Formula	Case	Functional	Remark	Segregation energy relative to a substitutional site in bulk RuAl (negative = favorable segregation) [eV]
Si substituting for Ru at the Σ5 (310)[001] symmetric tilt grain boundary in CsCl-type RuAl	substituting on the most compressed Ru site, one solute atom per 0.84 nm²	DFT-r2SCAN	not checked against measurements	0.86